{"formula": "single Pd atom adsorbed on monolayer 1T-HfS2", "case": "unreacted with the surface", "xc": "HSE06+D3(BJ)//r2SCAN+rVV10", "remark": "the same calculation in r2SCAN+rVV10 missed its lab check", "adatom binding energy E_b, free-atom reference (positive = bound) [eV]": 3.28}